We ran PET-OMat-S (machine-learned potential) on the (11-20) surface of CrMoCN [P3m1] (8.4 Å film) and found that its E$_{surf}$ is 2.07 J m-2. When the ordered Ba$_{1.5}$Sr$_{0.5}$Bi(1 0 0) surface [Immm] (t$_{film}$ = 10.6 Å) is calculated with vdW-DF-cx (remark: doubtful: it includes the strain energy of another functional's geometry), the E$_{surf}$ is 0.48 J m-2. We ran MEAM (force field) on the Fe$_4$Co(1 0 0) surface [C2/m] (t$_{film}$ = 5.7 Å) and found that its E$_{surf}$ is 2.49 J m-2. When the FePtNi$_2$(1 1 0) surface [Imma] (t$_{film}$ = 4.2 Å) is calculated with MACE-MPA-0 (machine-learned potential), the E$_{surf}$ is 1.67 J m-2. We ran Tersoff (force field) on the Si$_5$C(1 0 0) surface [Imm2] (t$_{film}$ = 7.1 Å) and found that its E$_{surf}$ is 1.25 J m-2. When the LuNi$_4$As$_2$(0 0 1) surface [P4$_2$/mnm] (t$_{film}$ = 9.3 Å) is calculated with SevenNet-0 (machine-learned potential), the E$_{surf}$ is 1.36 J m-2. When the (10-10) surface of Hf2ZrCN2 [P-3m1] (8.4 Å film) is calculated with DFT-PBEsol (remark: doubtful: it includes the strain energy of another functional's geometry), the E$_{surf}$ is 3.12 J m-2. We ran r2SCAN+rVV10 on the (0 0 1) face of high-temperature clinoenstatite (magnesium metasilicate) (t$_{film}$ = 4.9 Å) (remark: doubtful: it includes the strain energy of another functional's geometry) and found that its E$_{surf}$ is 1.35 J m-2.